Simulation summary

1. uncovered Re(0001) surface, etch step CHF3(g) → CHF2 (on 3 Re) + F (on 1 Re) (CHF3 breaking its C-F bond), 1.05 nm^2 surface supercell: r2SCAN+rVV10 Bader charge on the reacting Re atom in the transition state 0.31 e, Bader charge on the reacting C atom in the transition state 1.45 e, Bader charge on the reacting F atom in the transition state -0.66 e